DFT results

Crystal	Space group	Functional	Remark	Result
hexagonal gallium(II) sulfide	-	r2SCAN with spin–orbit coupling	-	Seebeck coefficient Sa of the undoped material at 900 K -833 uV/K; Seebeck coefficient along c at zero doping and T = 900 K 804 uV/K
In2GeS4	Pnma	HSE06 with spin–orbit coupling	-	Seebeck coefficient S of the undoped material at 600 K -639 uV/K
BiBa6P3	P2_1/m, no. 11	HSE06 with spin–orbit coupling	-	Seebeck coefficient S of the undoped material at 600 K 10 uV/K
Sn2CaSrTe4	P2/m, no. 10	r2SCAN with spin–orbit coupling	-	Seebeck coefficient S of the undoped material at 600 K -28 uV/K
Mo2TeSe2S	P3m1	HSE06 with spin–orbit coupling	-	Seebeck coefficient S of the undoped material at 300 K 19 uV/K
Ca2GaGeP	P21/m	r2SCAN with spin–orbit coupling	The undoped crystal's own electrons and holes change the coefficient by 10 μV/K or more up to 10¹⁹ per cm³ at 300 K, up to 10¹⁹ at 600 K and up to 10²⁰ at 900 K, and the second set's often at heavier doping and lower temperature too. Those values hang on the gap, and on giving electrons and holes the same relaxation time. r2SCAN usually makes a gap too narrow. HSE06 gives these bands a gap of 0.34 eV	S (undoped, third-best conducting axis, 300 K) -10 uV/K
hexagonal GST124	R-3m, no. 166	r2SCAN with spin–orbit coupling	The undoped crystal's own electrons and holes change the coefficient by 10 μV/K or more up to 10¹⁸ per cm³ at 300 K, up to 10¹⁹ at 600 K and up to 10²⁰ at 900 K, and the second set's often at heavier doping and lower temperature too. Those values hang on the gap, and on giving electrons and holes the same relaxation time. r2SCAN usually makes a gap too narrow. HSE06 gives these bands a gap of 0.21 eV	Seebeck coefficient S of the undoped material at 300 K 17 uV/K; Seebeck coefficient S of the undoped material at 600 K 49 uV/K; Seebeck coefficient S of the undoped material at 900 K 37 uV/K
Mg2Sr2P3	C2/m, no. 12	r2SCAN with spin–orbit coupling	The undoped crystal's own electrons and holes change the coefficient by 10 μV/K or more up to 10¹⁹ per cm³ at 900 K, and the second set's often at heavier doping and lower temperature too. Those values hang on the gap, and on giving electrons and holes the same relaxation time. r2SCAN usually makes a gap too narrow. HSE06 gives these bands a gap of 1.10 eV	Seebeck coefficient S of the undoped material at 900 K -26 uV/K
NbNaS2	P6_3/mmc, no. 194	r2SCAN with spin–orbit coupling	The undoped crystal's own electrons and holes change the coefficient by 10 μV/K or more up to 10¹⁹ per cm³ at 900 K, and the second set's often at heavier doping and lower temperature too. Those values hang on the gap, and on giving electrons and holes the same relaxation time. r2SCAN usually makes a gap too narrow. HSE06 gives these bands a gap of 1.12 eV	Seebeck coefficient Sa of the undoped material at 900 K -8 uV/K
antiperovskite PbYb3O	-	HSE06 with spin–orbit coupling	-	Seebeck coefficient S of the undoped material at 300 K -11 uV/K; Seebeck coefficient S of the undoped material at 600 K -27 uV/K; Seebeck coefficient S of the undoped material at 900 K -30 uV/K
SnSiP3	Pnma, no. 62	r2SCAN with spin–orbit coupling	The undoped crystal's own electrons and holes change the coefficient by 10 μV/K or more up to 10²¹ per cm³ at 300 K, up to 10²¹ at 600 K and up to 10²¹ at 900 K, and the second set's often at heavier doping and lower temperature too. Those values, of which some even have their sign reversed, hang on the overlap, and on giving electrons and holes the same relaxation time. r2SCAN can close a real gap. HSE06 gives these bands no gap	Seebeck coefficient S of the undoped material at 900 K -3 uV/K
Bi2MgCaBa	Cmc2_1, no. 36	HSE06 with spin–orbit coupling	-	Seebeck coefficient S of the undoped material at 600 K 7 uV/K; Seebeck coefficient S of the undoped material at 900 K -10 uV/K